Formula  Space group  Case  measured  Functional  Remark  Surface energy [J/m²]
(110)-oriented ScHg₂Sn surface  P4/mmm, No. 123  -  -  r²SCAN+rVV10  -  0.90
(011)-oriented α-manganese sulfate surface  -  -  -  r²SCAN+U  -  0.50
(101)-oriented KBaHgSb surface  P4/nmm, No. 129  -  -  DFT (r2SCAN)  -  0.31
(100)-oriented Na₂YbMgS₃ surface  Pnma, No. 62  -  -  DFT (r2SCAN)  -  0.69
(011̄2)-oriented Mn₃CoSi₄ surface  R3, No. 146  -  -  DFT (r2SCAN)  -  1.78
NbO(PO₄) (niobium oxyphosphate)  I4̄m2, No. 119  (100) facet  -  DFT (r2SCAN)  -  1.25
(010)-oriented YNi₂Pd₄ surface  Cmmm, No. 65  -  -  DFT-PBEsol  -  1.84
(110)-oriented full-Heusler Mn₂TiSi surface  -  -  -  DFT (r2SCAN)  -  2.05
(100)-oriented orthorhombic lead(II) oxide surface  -  -  -  r²SCAN+rVV10  -  0.19
(113̄)-oriented RbCO₂N₄ surface  C2/c, No. 15  -  -  r²SCAN+rVV10  -  0.22
La2Mn3Ni4Ga3  P6/mmm  (10-11) surface  -  DFT (r2SCAN)  -  1.35
CaCO₃ (calcium carbonate)  C222₁, No. 20  (001) facet  CaCO3 (R-3c): surface energy = 0.23 J/m² (single crystal, 298 K)  DFT (r2SCAN)  -  0.22
(010)-oriented BeZnP₂ surface  Pca2₁, No. 29  -  -  DFT (r2SCAN)  -  0.71
(100)-oriented Mn₂NbAl surface  Fm3̄m, No. 225  -  -  DFT (r2SCAN)  -  1.96
(210)-oriented KTaMoO₆ surface  P4bm, No. 100  -  -  r²SCAN+rVV10  -  1.02
(031)-oriented Cs₂Ba₃Bi₄ surface  Pnma, No. 62  -  -  r²SCAN+rVV10  -  0.56
(111)-oriented Cd₆BeNiCr₁₆S₃₂ surface  Cm, No. 8  -  -  DFT (r2SCAN)  may be polar  0.92
(100)-oriented Mn₂Fe₅ surface  P1̄, No. 2  -  -  DFT (r2SCAN)  -  2.25
(210)-oriented V₂Fe₄BeSi surface  P4/mmm, No. 123  nonmagnetic calculation  -  DFT-PBEsol  -  3.69
(101̄0)-oriented AlSi₃C₃N surface  P3m1, No. 156  -  -  DFT (r2SCAN)  may be polar  3.18
RaCdO2  I4/mcm  (112) surface  -  DFT (r2SCAN)  -  0.50
(101̄1)-oriented PdHfF₆ surface  R3̄, No. 148  -  -  DFT (r2SCAN)  -  0.48
Ba(O2)F  Cmme  (110) surface  -  DFT (r2SCAN)  perhaps lowered by a distortion  0.38
(100)-oriented RhPdSn surface  Pnma, No. 62  -  -  DFT (r2SCAN)  -  1.29